DFT results

At the RPBE on r2SCAN geometries level, vacancy-mediated migration of Cd in NbN (space group P6̄m2) (on N's site, paired with a vacancy of N, rich limits set by the pure elements or spontaneous vacancies, ignoring other compounds) (remark: the same calculation in r2SCAN missed its lab check; an upper bound; a structure wasn't relaxed in its final electronic state; diffusion in real samples may be far faster) shows an activation energy of diffusion with equilibrium vacancies (Nb-rich) of 3.80 eV and an activation energy of diffusion with equilibrium vacancies (N-rich) of 5.71 eV.
According to PBEsol on r2SCAN geometries, vacancy-mediated migration of Na in Ta₂N (space group P3̄1m) (on Ta's site, paired with a vacancy of Ta, rich limits set by the pure elements or spontaneous vacancies, ignoring other compounds) (remark: the same calculation in r2SCAN missed its lab check; diffusion in real samples may be far faster) has an activation energy of diffusion with equilibrium vacancies (Ta-rich) of 6.58 eV and an activation energy of diffusion with equilibrium vacancies (N-rich) of 4.99 eV.
According to optB86b-vdW on r2SCAN geometries, vacancy-mediated migration of Be in TaN (space group P6̄m2) (on Ta's site, paired with a vacancy of Ta, rich limits set by the pure elements or spontaneous vacancies, ignoring other compounds) (remark: the same calculation in r2SCAN missed its lab check; a structure wasn't relaxed in its final electronic state; diffusion in real samples may be far faster) has an activation energy of diffusion with equilibrium vacancies (Ta-rich) of 5.29 eV and an activation energy of diffusion with equilibrium vacancies (N-rich) of 2.63 eV.